## orthorhombic RuSi$_2$ [Cmce]
AMSET without the carriers' screening of phonons (r2SCAN's bands fitted to HSE06's, with spin-orbit coupling) results
Fröhlich scattering fraction for electrons in the impurity-free crystal at 300 K: 97 %
ratio of the maximum n-type power factor along the best axis to the worst-axis power factor at the same carrier concentration (AMSET, 300 K): 3.7
maximum n-type power factor along the best axis at 300 K (AMSET): 21.0 μW/(cm K²)
AMSET n-type conductivity at 300 K for n = 10¹⁹ cm⁻³: 254 S/cm
AMSET-calculated mobility at 300 K for an electron concentration of 10¹⁹ cm⁻³: 158 cm² V⁻¹ s⁻¹

## AgCd3Cl8 [C2/m], (11-1) surface
r2SCAN+rVV10 results
surface energy γ: 0.26 J/m^2

## Hf3CSb [Cmcm], (130) surface
r²SCAN results
work function: 3.89 eV

## tetragonal Au$_4$Ag$_2$Ba [I4/mmm]
r²SCAN results
volumetric mass density: 12.74 g/cm^3
energy above the convex hull of competing phases: 34 meV atom⁻¹
cohesion energy: 3.44 eV/atom
Fermi-level density of states: 0.35 per eV per atom